DFT results

[DD-PBE0 on HSE06 geometries] tetragonal TiSrO3 (space group I4/mcm), oxygen–strontium divacancy (VO–VSr), charge +1, spin 1/2, on the O site with 4 Sr and 2 Ti at a mean 2.49 Å, about C1 symmetry, nucleus: Sr with 11 O at 2.58 to 2.82 Å, 2.58 Å from the atom with the most spin (remark: this charge is never the stable one; some of the distortion may be the host's own): quadrupole coupling eQVzz/h of ⁸⁷Sr = -22.4 MHz, net spin on the atom (in its Voronoi cell) = -0.003 electrons